When InGa2AsSb2 (P3m1, #156) (-4.5% equibiaxial strain in (10-10), other strain components zero) is calculated with DFT-PBEsol (remark: without LO-TO splitting), the highest zone-center phonon is 243 cm⁻¹.
When BeMgGe2As4 (I-42m, #121) is calculated with BEEF-vdW, the formation energy is -0.17 eV per atom.